DFT results

Compound; Space group; Theory; Remark; Result
Bi1 O4 Pd2; P-1; PBEsol+DMFT; -; "maximum dynamically screened moment of a d shell in the paramagnetic state 0.036 Bohr magnetons; maximum instantaneous local moment of a d shell 1.115 Bohr magnetons"
Cr5 Cs1 S8; C2/m; HSE; not the ground state; "computed widest gap in the density of states around EF 1.685 eV; computed HOMO-LUMO gap 1.685 eV; maximum spin magnetic moment on a single atom 3.000 Bohr magnetons"